Computed values

## Zn at the Mo(110)/Ru(0001) coincidence interface, most stable site, one solute atom per 1.05 nm², matched at 15:16 surface cells, rotated by 24.7°, Ru strained by 3% and 0.9%
r2SCAN meta-GGA results
remark: an idealized interface, with no sites tried inside the Ru
r_min(Zn–Ru) measured from the solute: 2.51 Å
r_min(Zn–Mo) measured from the solute: 2.63 Å
Bader charge of the Zn solute: -0.14 e
zinc solute atomic volume from Voronoi analysis: 15.9 Å3